Computed values

Calculations on the band of the rock of CH3 bonded to O (6 modes per cell) at the reacting site after the step Hf-O-H* + Ti(OMe)4 → Hf-O-Ti(OMe)3* + MeOH (earlier: HfCl4 binds at O-H and loses Cl as HCl, then H2O replaces the grafted group's Cl with OH, releasing HCl (three times)) on α-cristobalite SiO2(101) surface with 4.9 single silanol groups per nm² (cell area 1.6 nm²) with r²SCAN+rVV10 (remark: such values missed their lab check in r2SCAN+rVV10; the product may have lower forms) yield a lower end of the band's harmonic frequency range of 1160 1/cm and a highest harmonic frequency in the band of 1185 1/cm.